The reaction HfCl4 → HfCl3* + Cl* (dissociative adsorption) on unpassivated Ge(100) p(2×2) surface with buckled dimers (surface cell area 1.28 nm²) was studied in r²SCAN+rVV10, where its length of the new Hf-Ge bond in the product equals 2.65 Å and its length of the new Cl-Ge bond in the product equals 2.21 Å.